Simulation summary

According to DFT-PBE, a La-on-Ti substitution (LaTi) in antiperovskite Ti$_{3}$AlC (1 out of 24) (remark: doubtful: it includes the strain energy of another functional's geometry) has an energy of substitution of 3.5 eV.
At the SevenNet-l3i5 (machine-learned potential) level, a Bi-on-Te substitution (BiTe) (site 3 of 5) in ordered W$_{0.5}$Mo$_{0.5}$Se$_{0.75}$Te$_{1.25}$ in No. 6 (1 out of 10) (remark: doubtful: it includes the strain energy of another functional's geometry) shows an energy of substitution of 1.1 eV.
According to MACE-MPA-0+D3(BJ) (machine-learned potential), I-site Cl (next to 3 Mn) in PbMnI4 in R-3m (1 out of 16) has an energy of substitution of -0.5 eV.
According to r2SCAN+rVV10, a Pb-on-In substitution (PbIn) in copper indium diselenide in No. 115 (1 out of 8) (remark: doubtful: it includes the strain energy of another functional's geometry) has an energy of substitution of 1.2 eV.
According to DFT-PBEsol, a Sn-on-As substitution (SnAs) in sodium thioarsenate in No. 217 (1 out of 4) has an energy of substitution of 0.4 eV.
According to DFT-PBEsol, a Te-on-S substitution (TeS) (site 1 of 5) in Cd$_{4}$Hg$_{2}$S$_{5}$Se in No. 8 (1 out of 15) has an energy of substitution of 0.6 eV.
At the DFT-PBEsol level, a Se-on-Cl substitution (SeCl) (site 4 of 4) in Ba$_{2}$Zr$_{6}$BCl$_{17}$ in No. 87 (1 out of 17) (remark: doubtful) shows an energy of substitution of 2.2 eV.
At the PET-OMat-S (machine-learned potential) level, Fe substituting for Mn in MnS in R-3m (1 in 14) shows an energy of substitution of 0.7 eV.
At the DFT-PBEsol level, Nb substituting for Ti (next to 2 Ag, 4 Cu and 8 Ti) in Ti2AgCu in P4mm (1 in 16) shows an energy of substitution of 0.5 eV.
At the DFT-PBEsol level, a Se-on-Te substitution (SeTe) in ordered Sn$_{0.5}$Ge$_{0.5}$S$_{0.5}$Te$_{0.5}$ in No. 160 (1 out of 7) shows an energy of substitution of -0.3 eV.
At the DFT-PBEsol level, a K-on-Ba substitution (KBa) in Ba$_{2}$ZnTeO$_{6}$ in No. 139 (1 out of 6) shows an energy of substitution of 4.5 eV.
At the PBE+D3(BJ) level, a Ga-on-Sn substitution (GaSn) (site 1 of 3) in TiSn$_{3}$S$_{3}$Se$_{5}$ in No. 156 (1 out of 9) shows an energy of substitution of 0.5 eV.